Within r2SCAN, Pt1 Y1 Zn11 (C2/m, #12) is found to have a bulk modulus of 104 GPa.
In4Sn3O12 (P1) was studied in r2SCAN, where its bulk modulus equals 183 GPa.
Ti9InAl2 (P4/mmm) was studied in r2SCAN, where its bulk modulus equals 102 GPa.
Within r2SCAN, SrZn2 (P63/mmc) is found to have a bulk modulus of 41 GPa.
Within r2SCAN+rVV10, Nb1 Ru1 Te1 (R-3m, #166) is found to have a bulk modulus of 57 GPa.
Within r2SCAN, Lu2CdS4 (Fd-3m) is found to have a bulk modulus of 72 GPa.
Ag2CdSiTe3Se (Cm) was studied in r2SCAN+rVV10, where its bulk modulus equals 47 GPa.
Ir1 Ni3 (Pmmn, #59) was studied in r2SCAN, where its bulk modulus equals 246 GPa.
Within r2SCAN, Sc9HfZr2 (P4/mmm) is found to have a bulk modulus of 62 GPa.
Ag1 Te4 Ti2 (P-1, #2) was studied in r2SCAN+rVV10, where its bulk modulus equals 47 GPa.
In2 Rh1 Ru1 (Fm-3m, #225) was studied in r2SCAN, where its bulk modulus equals 178 GPa.
Within r2SCAN, As1 Ga1 Ni5 (P4/mmm, #123) is found to have a bulk modulus of 190 GPa.